Calculated properties

[rev-vdW-DF2] Nb2Se6Zr (C2/m, no. 12) (remark: doubtful: it includes the strain energy of another functional's geometry): formation energy = -1.0 eV atom⁻¹